DFT results

With PBEsol+SOC, we obtain for YUBi$_2$ [P4/mmm] a density of states within about 0.2 eV of the Fermi level of 1.725 states/eV per atom, a largest spin moment on one atom of 2.039 μB and a largest orbital moment on one atom, in size of 3.718 μB.
With PBEsol, we obtain for Ti$_4$PbSiN$_2$ [P2/m] a density of states within about 0.2 eV of the Fermi level of 0.687 states/eV per atom.
Calculations on Au2Ag6Bi [Immm] (at 1.5 GPa) with r2SCAN (remark: doubtful: the k-mesh, or the interpolation on it, may be too coarse) yield a density of states within about 0.2 eV of the Fermi level of 0.241 states/eV per atom.
Calculations on Lu$_2$SbBi [R$\bar{3}$m] with PBEsol yield a density of states within about 0.2 eV of the Fermi level of 0.158 states/eV per atom, a mean Fermi velocity of 7.611 10⁵ m/s, a shear modulus (Hill average) of 37.27 GPa, a Young's modulus (Hill average) of 93.74 GPa, an elastic constant C11 of 111.6 GPa and an elastic constant C12 of 32.80 GPa.